Calculated properties

Task: estimate the r²SCAN+rVV10 result for a (10-11) slab of Hg2In2S (R-3m).
Answer: E_surf 0.52 J/m2

Q: What does r2SCAN give for a (100) slab of BaGa2As2 (P2_1/c)?
A: The E_surf is 0.53 J/m2.

Q: What does r2SCAN give for the (112) surface of YPdAg2 (I4/mmm)?
A: The E_surf is 1.14 J/m2.

Task: estimate the r2SCAN result for a (111) slab of V2Fe3Pt3 (Pmmm).
Answer: E_surf 2.24 J/m2

Q: What does PBEsol give for the (001) surface of Nb2Cr2C3 (C2/m) (no spin)?
A: The E_surf is 2.57 J/m2.

Task: estimate the r2SCAN result for a (10-11) slab of NbSn (P6_3/mmc) (remark: perhaps lowered by a distortion).
Answer: E_surf 0.27 J/m2

Task: estimate the r2SCAN result for the (111) surface of SrSe3 (P-421m).
Answer: E_surf 0.32 J/m2

Task: estimate the r2SCAN result for a (112) slab of white tin (tin) (remark: perhaps lowered by a distortion).
Answer: E_surf 0.46 J/m2
In experiments on Sn (I41/amd), the mean surface energy is 0.685 J/m² (in Sn vapour, wire stretching).

Q: What does r2SCAN give for the (110) surface of PmAg4Cd (F-43m)?
A: The E_surf is 1.05 J/m2.

Q: What does r2SCAN give for a (010) slab of NiRh2Te2 (Ibam) (no spin)?
A: The E_surf is 0.52 J/m2.

Task: estimate the r²SCAN+rVV10 result for a (001) slab of holmium(III) telluride (Fddd).
Answer: E_surf 0.55 J/m2

Q: What does r2SCAN give for a (010) slab of RuIrO4 (Cmmm)?
A: The E_surf is 1.57 J/m2.